Computed values

1. Ga4P2AsSb (Pm), neutral Ga-on-As antisite, 32-atom cell: LDA largest spin moment on one atom 0.001 μB
2. rhombohedral Lu₆IrO₁₂ (R3̄): mBEEF largest spin moment on one atom 1.592 μB
3. monoclinic lanthanum orthoniobate, aluminum-on-niobium substitution, 1 of 4 replaced: r2SCAN (remark: doubtful) largest spin moment on one atom 0.645 μB
4. rhombohedral Zn₁₇BS₁₈ (R3m): HSEsol (remark: doubtful) largest spin moment on one atom 0.029 μB
5. orthorhombic NiSO₄ (nickel sulphate) (Cmcm): TASK (remark: not the ground state) largest spin moment on one atom 1.765 μB [measured: ordered moment = 2.1 μB (CrVO4 type, for Ni, neutron diffraction)]
6. MnSe (Pmm2): optPBE-vdW largest spin moment on one atom 4.001 μB
7. monoclinic FePdTe₄ (P2/m): HSEsol largest spin moment on one atom 1.583 μB
8. orthorhombic VOBr₂ (vanadyl dibromide) (Immm), sheet, 2 monolayers: HSE06+D3(BJ) largest spin moment on one atom 0.903 μB
9. trigonal Cs₂Sb₂Al₂O₇ (P3̄m1), barium-on-cesium substitution, 1 of 6 replaced: TASK largest spin moment on one atom 0.049 μB
10. Sr3CoPtO6 (R-3c), Fe substituting for Co, 1 in 4: r2SCAN (remark: doubtful: the run may have ended in a false, metastable or unconverged electronic or spin state) largest spin moment on one atom 3.897 μB
11. cubic Mg₃VO₄ (Pm3̄m): SCAN largest spin moment on one atom 2.548 μB
12. β-trisilicon tetranitride, niobium-on-silicon substitution, 16.7% Nb-doped: HSE06 (remark: doubtful: differences from other cells or methods may come from unequal k-meshes, smearings or other settings) largest spin moment on one atom 0.214 μB
13. tetragonal PrZnSbO (P4/nmm), (101) surface plane, slab thickness = 3.7 Å: MGGAC largest spin moment on one atom 1.933 μB
14. monoclinic PbMn₂Br₆ (C2/m): optB86b-vdW+U largest spin moment on one atom 4.604 μB
15. hexagonal CmCl₃ (P6₃/m), (101̄0) surface plane, slab thickness = 19.1 Å: BEEF-vdW largest spin moment on one atom 6.691 μB
16. triclinic copper(II) tungstate, tantalum-on-tungsten substitution, 1 of 4 replaced: r2SCAN (remark: not the ground state) largest spin moment on one atom 0.699 μB
17. trigonal Mn₂NiO₈ (P3̄), sheet, 2 monolayers: rVV10 largest spin moment on one atom 1.297 μB
18. Mn2CrCGe (I4/mcm), (100) surface, 10.4 Å film: PBEsol (remark: doubtful: differences from other cells or methods may come from unequal k-meshes, smearings or other settings) largest spin moment on one atom 2.428 μB
19. cubic Sr₂AuSb (Fm3̄m), neutral gold vacancy, periodic cell with 32 atoms: r2SCAN+D4 largest spin moment on one atom 0.050 μB
20. triclinic ZrTaO₄ (P1̄), vanadium-on-zirconium substitution, 1 of 6 replaced: HSE03 largest spin moment on one atom 2.323 μB
21. tetragonal MgHfN₂ (I4₁/amd), gold-on-magnesium substitution, 1 of 8 replaced: MGGAC largest spin moment on one atom 0.365 μB
22. tetragonal Tl₂MnCl₂Br₄ (I4/mmm): r2SCAN largest spin moment on one atom 3.089 μB
23. trigonal Ti₂MnTe₆ (P3̄m1): HSE06 largest spin moment on one atom 3.904 μB
24. cubic Mn₃Ir (Pm3̄m), (111) surface plane, slab thickness = 8.2 Å: r2SCAN (remark: doubtful) largest spin moment on one atom 4.270 μB